DFT results

Formula  Symmetry  Case  Method  Remark  Result
Zr3Ni8Al  Cm, monoclinic  -  r²SCAN+rVV10  -  density of states N(E) averaged over approximately E_F ± 0.4 eV 0.719 states/eV per atom
B5N3PAs  Imm2  -  optB88-vdW  -  calculated largest gap near E_F 0.626 eV; calculated gap between the highest occupied and lowest unoccupied levels 0.626 eV
Cd4Hg3S6Se  P1  Sb substituting for S (site 6 of 6), 1 in 12  r²SCANh  doubtful  net spin magnetic moment per cell 0.500 μB; largest on-site spin moment 0.169 μB
Mg3Pt12Au  P4/mmm, tetragonal  Zn substituting for Mg (Zn_Mg) (site 1 of 2), on 1 of 6 sublattice sites  PBEsol  -  substitution energy 0.99 eV
MoCuAl4  I4/mmm, tetragonal  neutral missing Cu atom (v_Cu), 24-atom simulation cell  r²SCAN+D3(BJ)  -  density of states N(E) averaged over approximately E_F ± 0.4 eV 0.163 states/eV per atom
hexagonal Ti3Sn  -  Pt substituting for Sn (Pt_Sn), on 1 of 6 sublattice sites  rMS-RPBEl  -  density of states N(E) averaged over approximately E_F ± 0.4 eV 1.156 states/eV per atom
Y2TiInN  P4/mmm, tetragonal  -  PBEsol  -  bulk modulus B_0 105 GPa
In3Ga2AlP4Sb2  Cm, monoclinic  -  SOGGA  -  calculated energy band gap 0.00 eV
ScAgP2O7  C2, monoclinic  neutral Cu interstitial defect (Cu_i), 33-atom simulation cell  HSE06  doubtful: a missing or small moment may come from starting with too little spin, or none  calculated largest gap near E_F 3.603 eV; calculated gap between the highest occupied and lowest unoccupied levels 0.000 eV; net spin magnetic moment per cell 0.000 μB; largest on-site spin moment 0.000 μB
A15 Mo3Al  Pm-3n  Si substituting for Al, 1 in 8  LDA  doubtful: it includes the strain energy of another functional's geometry  substitution energy -0.28 eV
Ta4Mo3  R-3m, rhombohedral  neutral Ta on the Mo site (Ta_Mo) (next to 1 Mo and 7 Ta), 28-atom simulation cell  PBEsol  -  density of states N(E) averaged over approximately E_F ± 0.4 eV 0.821 states/eV per atom
TiV2Pt9  P4/mmm  Zr substituting for V, 1 in 8  r2SCAN  -  substitution energy -2.14 eV
(110)-oriented TaMn2Ge surface  Fm-3m, cubic  8.3 Å thin film  r²SCAN+rVV10  -  surface energy per unit area 1.84 J m⁻²
KAsF6  C2/m  (001) surface, 4.2 Å film  r2SCAN  -  conduction band minimum below the vacuum level 2.93 eV
(110)-oriented HfNbMnCo surface  F-43m, cubic  6.5 Å thin film  PBEsol  -  workfunction 4.35 eV
NiGaF6  R-3, rhombohedral  -  vdW-DF2  -  density of states N(E) averaged over approximately E_F ± 0.4 eV 0.321 states/eV per atom; spin polarisation near the Fermi level 97.67 %; largest on-site spin moment 0.823 μB